## Gd2Te4O11 (C2/c, #15)
r²SCAN results
absolute local spin moment on Gd including SOC: 6.84 Bohr magnetons

## AuGeF6 (P-1, #2)
r2SCAN+rVV10 results
absolute local spin moment on Au including SOC: 0.58 Bohr magnetons

## CrSnSbO6 (P-31c, #163)
r2SCAN+U results
absolute local spin moment on Cr including SOC: 2.42 Bohr magnetons

## MoPt2Cu (Pmmm, #47)
r²SCAN results
absolute local spin moment on Mo including SOC: 0.38 Bohr magnetons